DFT results

When an Y dopant on a Ba site (Y$_{Ba}$) in laurionite-type BaHOI (1 in 8) is calculated with SOGGA, the net spin moment of the cell is 0.928 μB.
When a neutral vacant Ga site (Va$_{Ga}$) (site 2 of 4) in Ga$_2$Al$_2$AsSb$_3$ (Pm) (32-atom cell) is calculated with r2SCAN, the mean outward shift of the defect site's first shell of neighbours is -0.220 Å and the largest shift of a host atom is 0.338 Å.
When the (1 0 0) face of KAg$_2$PSe$_4$ (I$\bar{4}$2m) (3.4 Å film) is calculated with HSE06, the mean distance to the nearest neighbour is 2.480 Å, the distance between the film's outermost nuclei is 2.553 Å and the shortest distance between two atoms is 2.234 Å.
We ran HSE06 on a F dopant on an O site (F$_{O}$) in sodalite-type ZnO (1 in 12) and found that its theoretical widest gap near the Fermi level is 2.278 eV and its theoretical gap between filled and empty levels is 0.000 eV. Measurements on undoped ZnO (P63mc) find a band gap of 3.2 eV (bulk).
When LaMnOTe$_2$ (C2/m) is calculated with sX-LDA (remark: not the ground state), the largest spin moment on one atom is 4.653 μB.
We ran vdW-DF-cx on a neutral O vacancy (site 4 of 4) in alpha-NbO2 (I41/a) (48-atom cell) and found that its theoretical widest gap near the Fermi level is 0.337 eV and its theoretical gap between filled and empty levels is 0.337 eV. As measured, undoped NbO2 (I41/a) has a band gap of 0.88 eV.
When the (0 0 1) face of Au$_2$Ag$_3$ (C2/m) (4.5 Å film) is calculated with PET-OMAD-S (machine-learned potential), the surface energy is 1.3 J/m2.
We ran MEAM (force field) on FePt4 (I4/m) (remark: without LO-TO splitting) and found that its highest zone-center phonon is 187 cm-1.
When Ag$_2$FeSnSeS$_3$ (Pmn2$_1$) is calculated with TM (remark: not the ground state; doubtful: it includes the strain energy of another functional's geometry), the energy of mixing from Ag2FeSnSe4 and Ag2FeSnS4 in the Pmn21 structure is 1.769 meV/atom.
When the neutral phosphorus vacancy (site 3 of 5) in InGaAl3P5 (indium gallium aluminum phosphide) (Cm) (30-atom simulation cell) is calculated with HSE06, the theoretical widest gap near the Fermi level is 0.621 eV, the theoretical gap between filled and empty levels is 0.000 eV, the net spin moment of the cell is 1 μB and the largest spin moment on one atom is 0.094 μB.
When a neutral vacant Ca site (Va$_{Ca}$) (8-fold site) in Ca$_2$AlGeAs (P$\bar{1}$) (30-atom cell, from the pure elements) is calculated with r2SCAN, the formation energy is 3.4 eV.
We ran r2SCAN on a Mn dopant on a vanadium site (Mn$_{V}$) in Nb$_2$VW (P4/mmm) (1 in 8) (remark: not the ground state; doubtful) and found that its lattice constant a is 4.513 Å, its lattice constant c is 3.189 Å, its mean distance from the doped site to its 8 nearest neighbours is 2.726 Å and its change in volume per atom is -0.528 %.
When a Ni dopant on an Au site (Ni$_{Au}$) (site 1 of 2) in Au$_4$InSb (P2/c) (1 in 16) is calculated with r2SCAN, the substitution energy is 0.2 eV.
When the (010) surface of BaLaAgS3 (P21/m) (8.5 Å film) is calculated with LDA, the ionization potential is 4.9 eV.
We ran rev-vdW-DF2 on Po$_2$Bi$_2$S (R$\bar{3}$m) and found that its formation energy is -0.3 eV/atom.
When the (1 1 0) face of Cs$_3$CoH$_6$ (Fm$\bar{3}$m) (12.4 Å film) is calculated with HSE06, the ionization potential is 3.9 eV.